Simulation summary

SiSn (space group Fm-3m) by r²SCAN (remark: doubtful: it includes the strain energy of another functional's geometry) => ΔE$_{f}$ 0.4 eV/atom
ordered Sn$_{0.75}$Si$_{0.25}$O$_{2}$ (space group No. 71) by rSCAN (remark: doubtful: it includes the strain energy of another functional's geometry) => ΔE$_{f}$ -2.1 eV/atom